Q: What does HSE give for a Ni interstitial defect (Ni_i) in rhombohedral YOF (R-3m, No. 166)?
A: The nearest-neighbor Ni-O distance (charge state +4) is 1.94 Å, the nearest-neighbor Ni-O distance (charge state +3) is 1.93 Å, the nearest-neighbor Ni-O distance (charge state +2) is 2.16 Å, the nearest-neighbor Ni-O distance (charge state +1) is 2.01 Å, the nearest-neighbor Ni-O distance (charge state 0) is 1.96 Å and the nearest-neighbor Ni-O distance (charge state -2) is 2.06 Å.

Task: estimate the HSE result for a Ni-for-Sn substitution (Ni_Sn) in ordered inverse spinel Zn2SnO4 (P4122, No. 91).
Answer: nearest-neighbor Ni-O distance (charge state +2) 1.86 Å, Ni off-site displacement, q = +2 0.21 Å, nearest-neighbor Ni-O distance (charge state 0) 1.88 Å, Ni off-site displacement, q = 0 0.07 Å, nearest-neighbor Ni-O distance (charge state -1) 1.90 Å and Ni off-site displacement, q = -1 0.04 Å